Calculated properties

Calculations on the (100) surface of monoclinic GaAlO3 (C2/m) (11.7 Å film) with GGA-PBE (remark: doubtful: it includes the strain energy of another functional's geometry) yield a surface energy of 0.7 J/m^2.
With GGA-PBEsol, we obtain for the (1 0 0) surface plane of HfTiSi2 (Pmn2_1) (7.4 Å slab) a mean NN distance of 2.479 Å, a distance between the top and bottom atomic planes of the slab of 5.708 Å and a minimum atomic pair distance r_min of 2.374 Å.
Calculations on the (1 0 0) surface plane of MgPb (Pmma) (13.3 Å slab) with GGA-PBE yield a theoretical band gap of 0.0 eV.
Calculations on MnFe2Ge (R-3m) with r²SCAN yield a DOS within ~0.4 eV of E_F of 0.853 states/eV per atom, a spin polarization ratio near the Fermi energy of -27.22 % and a maximum spin magnetic moment on a single atom of 3.264 μB.
Calculations on the (11-20) surface of CuPt-ordered GaAlAs2 (R3m) (8.0 Å film) with MS2 (remark: doubtful: it includes the strain energy of another functional's geometry) yield a surface energy of 0.8 J/m^2.
Calculations on the (11-20) surface plane of magnesium silicon nitride (MgSiN2) (R-3m) (5.7 Å slab) with r2SCAN+rVV10 yield a VBM depth below vacuum of 4.9 eV.
With r²SCAN, we obtain for the point defect S_P in molybdenum phosphide (MoP) (P3m1) (on 1 of 18 sublattice sites) a lattice parameter a of 3.238 Å, a unit cell dimension c of 3.179 Å, an avg. dopant–NN distance (6 neighbors) of 2.454 Å and an atomic volume change ΔΩ/Ω_0 of 0.012 %.
Calculations on Ba substituting for Sr in cubic SrTiO3 (Pm-3m) (1 in 8) with GGA-PBEsol yield a lattice parameter a of 3.904 Å, an avg. dopant–NN distance (12 neighbors) of 2.797 Å and an atomic volume change ΔΩ/Ω_0 of 0.861 %.
Calculations on Pt6NiIrSi8 (Cm) with r²SCAN yield a mean atomic volume of 15 Å³ per atom.
Calculations on Li3Cl2Br (P3m1) with HSE yield a theoretical maximum gap around the Fermi energy of 6.239 eV and a theoretical E_gap (HOMO-LUMO) of 6.239 eV.
Experiment gives GaS (P63/mmc) a band gap of 2.5 eV. Calculations on β-gallium(II) sulfide (P6_3/mmc) with HSE06@PBE yield a theoretical band gap of 2.2 eV.
With vdW-DF-C09, we obtain for the (1 0 0) surface plane of strontium hafnate (SrHfO3) (Pnma) (5.8 Å slab) a VBM depth below vacuum of 4.7 eV.
Calculations on an atomically thin sheet of titanium oxybromide (TiOBr) (Pmmn) (1L nanosheet) with r2SCAN+D3(BJ) yield an E_form of -2.4 eV/atom.
With MACE-MPA-0 (machine-learned potential), we obtain for the (1 0 0) surface plane of Mn2FeSn (Ama2) (4.3 Å slab) a surface energy of 1.2 J/m^2.
Calculations on In2GaAlS6 (R3) with GGA-PBEsol yield an effective mass of electrons of 0.11 m0.
With GGA-PBEsol, we obtain for the point defect Ag_S^× (next to 1 Ag and 3 Al) in AgAl5S8 (F-43m) (28-atom supercell, referenced to the pure elements) (remark: doubtful: it includes the strain energy of another functional's geometry) a formation energy of 4.0 eV.